compound  space group  functional  E_f [eV atom⁻¹]
Au2CuIn3Sn6  Cm  PBEsol  -0.02